Simulation summary

Co3Ge [Cmcm] | r²SCAN | shear modulus: 73 GPa | Young's modulus: 195 GPa
PbIn3AuK [#63] | r²SCAN | shear modulus: 19 GPa | Young's modulus: 49 GPa